First-principles data

| compound | symmetry | system | functional | result |
|---|---|---|---|---|
| B2 ZrRu | Pm-3m | +3% biaxial strain in the (001) plane, other dimensions held | PBEsol | ρ0 × λ (∥ c) 17.71 10⁻¹⁶ Ω m²; strain energy 41.45 meV per atom; average of the two in-plane principal stresses (tension taken as positive) 12.38 GPa |
| delta′-dititanium nitride | #141 | - | r²SCAN+D3(BJ)-ATM | ρ0 × λ (∥ c) 25.20 10⁻¹⁶ Ω m² |
| hexagonal SrZn₅ | #191 | - | r²SCAN | ρ0 × λ (∥ c) 11.07 10⁻¹⁶ Ω m² |
| NaAg2 | Fd-3m | +1.5% biaxial strain in the (001) plane, other dimensions held | r²SCAN | ρ0 × λ (∥ c) 13.83 10⁻¹⁶ Ω m² |
| cubic zirconium carbide | - | biaxial ε∥ = -1.5%, (001) plane | r²SCAN | ρ0 × λ (∥ c) 31.23 10⁻¹⁶ Ω m²; strain energy 10.26 meV per atom; average of the two in-plane principal stresses (tension taken as positive) -8.698 GPa |
| hexagonal WC | P-6m2 | +2.4% uniaxial strain along [0001] | PBE | ρ0 × λ (∥ c) 23.99 10⁻¹⁶ Ω m²; strain energy 15.89 meV per atom; applied uniaxial stress (σ > 0 for tension) 20.01 GPa |
| hexagonal close-packed zinc | - | +2.4% (0001) biaxial strain, out-of-plane dimension fixed | PBEsol | ρ0 × λ (∥ c) 6.815 10⁻¹⁶ Ω m²; strain energy 11.54 meV per atom; average of the two in-plane principal stresses (tension taken as positive) 4.606 GPa |
| hexagonal hafnium diboride | - | under 2.5 GPa | r²SCAN | ρ0 × λ (∥ c) 23.10 10⁻¹⁶ Ω m² |